Computed values

crystal, system, functional, remark, ¹¹B Fermi contact term A_iso [MHz], ¹¹B anisotropic hyperfine constant b (A∥ = a + 2b) [MHz]
h-BN, "Be dopant on a B site complexed with a Be dopant on a B site, at the measured lattice, charge +1, spin 3/2, about C1 symmetry, nucleus: B with 3 N at 1.42 to 1.45 Å, 3.12 Å from the atom with the most spin", r²SCAN on HSE06 geometries, in a test radical the isotropic part was over 25% off the all-electron value, -8.79, -1.22